Simulation summary

* a-Si3N4 (4.3 F nm⁻², 4.3 NH nm⁻²), etch step (*N)2(*NH)SiF + HF(g) + HF(g) → (*N)(*NH)SiF2 + *NH + HF(g) (HF breaking the Si-N back bond (to *N), with a second HF as the proton's relay), at the Si that starts bonded to F at 1.59, N at 1.69, N at 1.80 and N at 1.84 Å, whose 1.80 Å bond breaks, 1.16 nm² cell: HSE06-D3(BJ)//r²SCAN+rVV10 (remark: not checked against measurements; one patch of a glass that a learned potential made; one site of one small amorphous model; the surface is metastable, as it has a lower form) combined adsorption energy E_ads of both molecules in the pre-reaction complex (negative if favourable) -1.07 eV, reaction energy E_rxn (separated reactants to separated products, best of the sites sampled) -2.18 eV